DFT results

Crystal; Symmetry; Functional; Result
ordered Cs1.5Na0.5Te; Cmcm, no. 63; DFT (PBEsol); heat of formation -0.97 eV per atom
cubic perovskite BaNbO3; Pm-3m; r2SCAN meta-GGA; "optical transmission window width above the lowest-energy plasmon 0.56 eV; photon-energy span of the hyperbolic band 0.00 eV; chroma 77; perceptual lightness L* 49; color coordinate a* 69; CIELAB yellow-blue coordinate b* 34"
In1 Lu1 Na2 O4; C2/m, no. 12; r2SCAN with spin-orbit coupling; Eg (r2SCAN+SOC) 2.81 eV
C3 U1 Zr2; Immm, no. 71; DFT (PBEsol); resistivity ρ at 300 K 13.4 micro-ohm cm